Calculated properties

| crystal | symmetry | case | experiment | functional | remark | result |
|---|---|---|---|---|---|---|
| GaNbHf$_2$ | - | (110) thin film, about 7 Å thick | - | v2-sregTM | - | work function 4.51 eV |
| Sn$_3$InAu$_2$ | P$\bar{6}$m2 | point defect V$_{Au}$ (q = 0) (next to 2 Au and 6 Sn), 36-atom cell | - | WC | - | electronic density of states near the Fermi level (within about 0.4 eV) 0.459 states/eV per atom |
| Zn$_6$Cd$_2$S$_5$Te$_3$ | P3m1 | point defect In$_{Zn}$ (site 5 of 6), 1 in 18 | - | BEEF-vdW | doubtful: it includes the strain energy of another functional's geometry | ΔE$_{sub}$ 1.43 eV |
| Zn$_7$CdS$_7$Se | P3m1 | point defect O$_{i}$ (q = 0), 48-atom cell, from the pure elements | - | r2SCAN+D3(BJ) | - | formation energy -0.04 eV |
| Sn$_6$Pd$_6$Ca | C2/m | point defect In$_{Sn}$ (site 2 of 3), 1 in 12 | - | PET-OMat-S (machine-learned potential) | - | ΔE$_{sub}$ -0.14 eV |
| indium phosphide (InP) | - | (110) thin film, about 10 Å thick, with Sb for the outermost P | - | r2SCAN+rVV10 | - | ionization energy 4.48 eV |
| Y$_4$SeS$_2$ | R$\bar{3}$m | (10$\bar{1}$1) slab, 6.6 Å film | - | DFT-r2SCAN | - | E$_{surf}$ 1.14 J m-2 |
| Mg2Si | Pnma | - | Mg2Si (cubic, Fm-3m): formation enthalpy -63.59 kJ/mol | DFT-HSE06 | doubtful: it includes the strain energy of another functional's geometry | E$_{form}$ -0.11 eV/atom |